Calculated properties

PBEsol+DMFT run on PdAuO2 (R-3m), on the lattice of PdGaO2 (remark: doubtful: the result may have an error that comes from the set-up or the analysis) finished: quasi-particle mass in units of the bare band mass = 1.017
PBEsol+DMFT run on AlRu (P21/m), on the lattice of AlCu (remark: doubtful: a control may not isolate what it is meant to, or may not be quite as described) finished: quasi-particle mass in units of the bare band mass = 1.223